In experiments on unstrained SiC (3C, zincblende, F-43m), the band gap is 2.4 eV (298 K). Within PBEsol0, 3C-SiC (space group F-43m) (+3% biaxial strain in the (110) plane) is found to have a calculated energy band gap of 2.70 eV.
Zn2ScAl3O8 (space group R-3m) was studied in PBE, where its calculated energy band gap equals 3.67 eV.
RhNiAl2 (space group P4/mmm) (-1.2% uniaxial strain along [001]) was studied in r2SCAN, where its calculated energy band gap equals 0.00 eV.
A sheet of WMoS4 (+1% biaxial strain in its plane) was studied in PBE0@PBE, where its calculated energy band gap equals 2.69 eV.